crystal  space group  case  theory  remark  energy of substitution [eV]
niobium indium carbide MAX phase  P63/mmc  N substitutional on C (N_C), sublattice concentration 1/8  DFT-PBEsol  -  -0.90
NbMoN2  P-6m2  Ti substitutional on Mo (Ti_Mo), sublattice concentration 1/9  DFT-PBEsol  -  -4.12
MnTaSe2Te2  P-6m2  Pb substitutional on Mn (Pb_Mn), sublattice concentration 1/4  MACE-MPA-0 (machine-learned potential)  not the ground state; doubtful: it includes the strain energy of another functional's geometry  1.70
Hf4Se7Te  Pm  Br substitutional on Se (Br_Se) (site 4 of 7), sublattice concentration 1/14  PBE+D3(BJ)  -  -0.19
Sc2InGaN4  P21/m  Cd substituting for Ga, 1 in 4  DFT-PBEsol  -  2.48
Mg3Ni3As4  R3m  Al substituting for Mg, 1 in 9  PET-OMAD-S (machine-learned potential)  -  0.64
HfZr2CN2  P-3m1  B substitutional on C (B_C), sublattice concentration 1/4  DFT-PBEsol  -  0.95
GaAlN2  P1  C substitutional on N (C_N) (site 3 of 6), sublattice concentration 1/12  PET-OMat-S (machine-learned potential)  -  4.13
Zr2AlN MAX phase  -  B substitutional on N (B_N), sublattice concentration 1/8  PET-OMAD-S (machine-learned potential)  -  2.88
manganese telluride  Cmcm  S substitutional on Te (S_Te), sublattice concentration 1/16  DFT-PBEsol  -  -0.76
InGa2PAs2  Cm  Ge substitutional on P (Ge_P), sublattice concentration 1/5  DFT-r2SCAN  doubtful  1.61
Al2TeSe  -  Hg substituting for Al (next to 1 Al and 3 Te) in a sheet, 1 in 18  PET-OMat-S (machine-learned potential)  -  0.73
silica  R32  Ga substitutional on Si (Ga_Si), sublattice concentration 1/9  DFT-PBE  -  5.60
RuCuAl4  R-3m  Si substitutional on Al (Si_Al) (4-fold site), sublattice concentration 1/16  DFT-PBEsol  -  -0.14
half-Heusler ScAuSn  F-43m  As substitutional on Sn (As_Sn), sublattice concentration 1/8  DFT-PBE  doubtful: it includes the strain energy of another functional's geometry  0.59
SrBe3O4  P-62c  Ba substitutional on Sr (Ba_Sr), sublattice concentration 1/6  DFT-PBEsol  doubtful: it includes the strain energy of another functional's geometry  0.24